crystal & space group & case & method & remark & result \\
\hline
In$_{2}$GaSeS$_{3}$ & P3m1, #156 & ultrathin sheet, 1-layer slab & LDA & - & near-Fermi-level density of states (DOS, window half-width ≈ 0.2 eV) 0.418 states/eV per atom \\
TaC & - & (11$\bar{2}$0)-oriented film, ~11 Å thick, outermost C replaced by Si & GGA-PBEsol & - & work function 4.85 eV \\
SnSi$_{3}$ & P3m1, #156 & (11$\bar{2}$0) surface plane, 4.0 Å layer with hydrogen surface passivation & GGA-PBE & - & ionisation energy 5.55 eV \\
CdZnSSe & R3m, #160 & (11$\bar{2}$0) surface plane, 4.0 Å thin film & r²SCAN & - & mean nearest-neighbour distance 2.377 Å; slab thickness between the outermost nuclei 2.853 Å; smallest interatomic separation 2.242 Å \\
bct C & I4/mmm, #139 & (101) surface plane, 6.5 Å layer with hydrogen surface passivation & HSE & - & CBM depth below vacuum 0.88 eV \\
PdCo$_{5}$NiAgIn$_{4}$ & Pmm2, #25 & - & GGA-PBE & - & mean separation ⟨d⟩ between cobalt and its 10 closest neighbors 2.623 Å \\
HfZr$_{5}$Au$_{2}$Ag & Fmm2, #42 & (100) surface plane, 4.6 Å thin film & r²SCAN & - & E$_{surf}$ 1.77 J m-2 \\
W$_{6}$C$_{5}$ & C2/m, #12 & (110) surface plane, 8.7 Å thin film & r²SCAN+rVV10 & doubtful: it includes the strain energy of another functional's geometry & E$_{surf}$ 2.59 J m-2 \\
GeSi$_{2}$ & P$\bar{1}$, #2 & - & GGA-PBEsol & - & V/N 20.8 A^3/atom \\
Ta$_{2}$S$_{5}$ & Pmmn, #59 & (010) surface plane, 15.0 Å thin film & WC & doubtful: it includes the strain energy of another functional's geometry & E$_{surf}$ 0.63 J m-2 \\
Cd$_{2}$Hg$_{3}$ZnTe$_{6}$ & Cm, #8 & (010) surface plane, 6.7 Å thin film & WC & - & ionisation energy 5.21 eV \\
TaMnRuAl & F$\bar{4}$3m, #216 & copper substituting for manganese (Cu$_\text{Mn}$), 25% Cu doping & GGA-PBEsol & - & total spin magnetic moment of the cell 0.001 μ_B; highest spin moment of any atom 0.000 μ_B \\
CuPt-ordered InAlP$_{2}$ & R3m, #160 & (11$\bar{2}$0) surface plane, 4.0 Å thin film & AM05 & doubtful: it includes the strain energy of another functional's geometry & E$_{surf}$ 0.63 J m-2 \\
Ge$_{5}$SSe$_{2}$Te$_{2}$ & Cm, #8 & (010) surface plane, 4.0 Å thin film & optB88-vdW & - & ionisation energy 5.22 eV \\
Ti2SnN3Br & P4/mmm & (110) surface, 4.3 Å film & GGA-PBEsol & - & E$_{surf}$ 0.04 J m-2 \\
GaAlP$_{2}$ & I$\bar{4}$2d, #122 & - & GGA-PBEsol & - & unit-cell parameter a 5.455 Å; lattice constant c 10.91 Å \\